Calculated properties

Formula & Space group & Theory & Remark & Result \\
\hline
LiBa$_3$RhO$_6$ & No. 15 & r2SCAN meta-GGA & - & number of electrons in occupied 5p states per Ba atom 5.8; mean energy of the filled barium 5p states measured from the valence band edge -11.38 eV; number of electrons in occupied 4d states per Rh atom 6.7; mean energy of the filled rhodium 4d states measured from the valence band edge -4.17 eV; number of electrons in occupied 2p states per O atom 5.2; mean energy of the filled oxygen 2p states measured from the valence band edge -2.38 eV \\
Mn4RhPd3 & Pmmm & r2SCAN meta-GGA & - & atomic volume 15 A^3/atom \\
Zr$_3$Co$_2$Al$_5$ & No. 127 & r2SCAN meta-GGA & - & net magnetic moment μ 0.0 μB per atom \\
Gd$_3$YAu$_4$ & No. 25 & r2SCAN meta-GGA & - & density of electronic states at ε$_F$ 0.66 per eV per atom \\
Y$_5$RuZn$_4$ & No. 123 & r2SCAN meta-GGA & - & spectral position of the reflectivity minimum 420 nm; reflectance R(λ$_{dip}$) 44 % \\
SrPdCuIn & No. 160 & r2SCAN meta-GGA & - & nearest-neighbour Cu–In distance 2.67 Å; nearest-neighbour Pd–In distance 2.67 Å; nearest-neighbour Sr–Cu distance 2.99 Å \\
Li$_3$CeS$_3$ & No. 148 & r2SCAN meta-GGA & - & nearest-neighbour Li–S distance 2.46 Å; nearest-neighbour Ce–S distance 2.84 Å \\
BaMgAl$_2$Sn & No. 44 & r2SCAN meta-GGA & - & atomic volume 27 A^3/atom \\
TiTaSbO$_6$ & No. 2 & r²SCAN shifted to the HSE06 gap & - & energy at which direct absorption first reaches 1 per micrometre 3.76 eV; calculated absorption threshold measured from the band-gap energy 0.08 eV; energy at which direct absorption first reaches 10 per micrometre 4.07 eV; 589 nm absorption coefficient due to k-conserving transitions 0.00 per μm; maximum theoretical PV efficiency for a 0.5-micrometer-thick absorber (direct absorption only) 0.3 % \\
Ni$_5$Pt$_3$ & No. 123 & r2SCAN meta-GGA & - & average net Bader charge per Ni atom 0.25 e; average net Bader charge per Pt atom -0.42 e \\
LaPSe & No. 62 & r²SCAN+SOC & - & r2SCAN gap with SOC 0.72 eV \\
ordered PbBr$_{1.5}$Cl$_{0.5}$ & No. 12 & r²SCAN+rVV10 & - & ⟨V$_{Bader}$⟩(Pb) 24.7 Å3; ⟨V$_{Bader}$⟩(Br) 39.0 Å3; ⟨V$_{Bader}$⟩(Cl) 29.5 Å3 \\
Mn2Fe2IrPtAl2 & P-4m2 & r2SCAN meta-GGA & - & density of electronic states at ε$_F$ 0.41 per eV per atom \\
tetragonal YAcO2S & P4mm & r2SCAN meta-GGA & - & ⟨V$_{Bader}$⟩(Y) 14.5 Å3; ⟨V$_{Bader}$⟩(Ac) 23.3 Å3; ⟨V$_{Bader}$⟩(O) 16.4 Å3; ⟨V$_{Bader}$⟩(S) 36.4 Å3 \\
Li$_8$HfO$_6$ & No. 148 & r2SCAN meta-GGA & - & number of electrons in occupied 5d states per Hf atom 1.8; mean energy of the filled hafnium 5d states measured from the valence band edge -2.56 eV; number of electrons in occupied 2p states per O atom 5.3; mean energy of the filled oxygen 2p states measured from the valence band edge -1.46 eV \\
Fe$_3$Al (triiron aluminide) & No. 139 & r2SCAN meta-GGA & metallic, and in good metals electrons carry most of the heat & bulk/shear modulus ratio 2.66; longitudinal wave velocity 5.88 km s⁻¹; speed of sound (transverse waves) 2.95 km s⁻¹; average elastic wave velocity v$_m$ 3.30 km s⁻¹; Debye temperature 428 K; glass limit of κ$_{lat}$ 1.2 W/m·K \\
MnPt$_2$Au & No. 139 & r2SCAN meta-GGA & - & optical dielectric constant (real part, 633 nm) 0.99; imaginary part of the dielectric constant at a wavelength of 633 nm 29 \\
BaAgAu$_4$Sn$_2$ & No. 166 & r2SCAN meta-GGA & - & bare Drude plasma energy 4.26 eV; smallest eigenvalue of the unscreened plasma frequency tensor 1.29 eV; lowest plasmon energy 10.66 eV; quasi-static Q$_{LSPR}$ (−ε$_1$/ε$_2$) at 633 nm 0.40; solar absorptivity of the opaque material 34 %; VLT (10 nm film) 25 % \\
Na$_3$BiPu$_2$S$_6$ & No. 12 & r2SCAN meta-GGA & - & average net Bader charge per Na atom 0.87 e; average net Bader charge per Bi atom 1.38 e; average net Bader charge per Pu atom 1.82 e; average net Bader charge per S atom -1.27 e \\
Y$_2$CoPdO$_6$ & No. 14 & r²SCAN+U & - & average net Bader charge per Y atom 2.25 e; average net Bader charge per Co atom 1.43 e; average net Bader charge per Pd atom 1.40 e; average net Bader charge per O atom -1.22 e \\
AgIn$_3$Te$_4$ & No. 115 & r²SCAN+rVV10 & - & number of electrons in occupied 4d states per Ag atom 9.9; mean energy of the filled silver 4d states measured from the valence band edge -4.00 eV; number of electrons in occupied 5s states per In atom 1.4; mean energy of the filled indium 5s states measured from the valence band edge -5.01 eV; number of electrons in occupied 5p states per In atom 1.5; number of electrons in occupied 5s states per Te atom 1.7 \\
Cs2Sc2HfSe6 & C2/m & r²SCAN+rVV10 shifted to the HSE06 gap & - & RI (long-wavelength limit) 2.44; ion-clamped dielectric constant 5.95; n at 589 nm 2.69; Δn(λ → ∞) 0.206; birefringence at 589 nm 0.354; energy at which direct absorption first reaches 1 per micrometre 2.79 eV \\
ScMgPdCu & F-43m & r2SCAN meta-GGA & - & lightness (L*) 72; CIE 1976 a* coordinate 13; CIELAB b* (+ yellow, − blue) 6; chroma (C*$_{ab}$) 15 \\
Sc$_2$IrAl$_3$ & No. 194 & r2SCAN meta-GGA & - & bulk modulus B 130 GPa \\
CoSc$_6$Br$_{10}$ & No. 2 & r²SCAN+rVV10 & - & DOS effective mass m$_d$* of the conduction band 13 m_e; 300 K effective density of conduction-band states N$_C$ 1.2e+21 cm⁻³; energy separation to the next conduction band of the same spin 0.64 eV; effective hole mass 8.1 m_e; density of states effective mass of holes 5.8 m_e; effective valence band density of states (300 K) 3.5e+20 cm⁻³ \\
ordered Na$_{1.5}$Li$_{0.5}$HfSe$_3$ & No. 12 & r2SCAN meta-GGA & - & electron effective mass m$_e$* along the b direction 0.51 m_e; effective mass m$_n$* for electrons 13° away from [101] 0.59 m_e; effective mass m$_n$* for electrons 10° away from [10$\bar{1}$] 1.4 m_e \\
Ca$_2$Ru$_2$Ga$_3$ & No. 12 & r2SCAN meta-GGA & - & average net Bader charge per Ca atom 1.35 e; average net Bader charge per Ru atom -1.14 e; average net Bader charge per Ga atom -0.14 e \\
AuGe3Te4 & Imm2 & r²SCAN+rVV10 & - & optical dielectric constant (real part, 633 nm) -25; imaginary part of the dielectric constant at a wavelength of 633 nm 39 \\
Li4Mo5O17 & P-1 & r2SCAN meta-GGA & - & electron effective mass m* 48.00 m_e \\
CaYNiS3 & Cmcm & r2SCAN meta-GGA & - & bare plasma frequency ω$_{pl}$ 1.48 eV; RMS Fermi velocity 2.34 ×10⁵ m/s; product of electrical resistivity ρ and carrier mean free path λ 55.5 ×10⁻¹⁶ Ω m²; ω$_p$,min 0.38 eV; max. plasma freq. 2.09 eV; resistivity × MFP along the best axis 26.5 ×10⁻¹⁶ Ω m² \\
C$_{15}$H$_{19}$NO$_2$S & No. 2 & r²SCAN+rVV10 & - & ⟨V$_{Bader}$⟩(C) 9.3 Å3; ⟨V$_{Bader}$⟩(H) 6.3 Å3; ⟨V$_{Bader}$⟩(O) 18.9 Å3; ⟨V$_{Bader}$⟩(N) 11.2 Å3; ⟨V$_{Bader}$⟩(S) 7.1 Å3 \\
ordered Ba$_{0.75}$Sr$_{0.25}$Zn & No. 123 & r2SCAN meta-GGA & - & ⟨V$_{Bader}$⟩(Ba) 31.1 Å3; ⟨V$_{Bader}$⟩(Sr) 22.5 Å3; ⟨V$_{Bader}$⟩(Zn) 36.4 Å3 \\